DFT results

AlZr3N2 (space group P63/mmc) | DFT (r2SCAN) | energy of formation -1.44 eV per atom
monoclinic SeSi (space group No. 14) | HSE06+D3 | energy of formation -0.33 eV per atom
monoclinic Cd7CuGdSe8Te8Zn7 (space group No. 8) | r2SCAN+rVV10 | density 5.80 g/cm³ | energy above competing phases 97 meV/atom | cohesive energy 2.88 eV/atom
GeS2 (space group I212121), (011) surface | r2SCAN+rVV10 | surface energy 0.21 J/m²
Y2Ge2O7 (space group C2/m) | DFT (r2SCAN) | density 4.66 g/cm³ | energy above competing phases 23 meV/atom | cohesive energy 6.09 eV/atom
tetragonal BrClN2Zn4 (space group No. 121) | DFT (r2SCAN) | energy of formation -0.47 eV per atom
tetragonal CdN4Sn2Zn (space group No. 82) | r2SCAN+rVV10 | bulk modulus 146 GPa
rhombohedral Al15As31Ga16Si2 (space group No. 160) | r2SCANh | energy of formation -0.52 eV per atom